Simulation summary

According to LDA, a bilayer of α-In2Se3 (fourfold side down) on α-In2Se3 (fourfold side up) midway between AcBbA BcCaB and AcBbA CaAbC stacking (out-of-plane pressure of 8 GPa, stacking labeled bottom to top, anions in uppercase) (remark: not checked against measurements; a layer's own planes slip at some shifts, so it may keep its form only by symmetry; the stacking is a saddle in r2SCAN+rVV10 once the layers' own planes may shear) has an energy (enthalpy) relative to AcBbA BcCaB stacking of 103.00 meV per unit cell and a spacing of the atomic planes bounding the van der Waals gap of 2.416 Å.